Zn2HfSnO6 (R3), at p = 4 GPa by HSE06@PBE → calculated electronic band gap 4.7 eV
Ca2H3NO6 (P-62m) by MACE-MPA-0 (machine-learned potential) → cell volume per atom 10 Å³/atom
BiSbSe3 (Cm) by PBE+D3(BJ) → calculated minimum direct band gap 0.255 eV
HfSnO4 (P-4m2) by GW (G0W0@LDA) → calculated minimum direct band gap 3.536 eV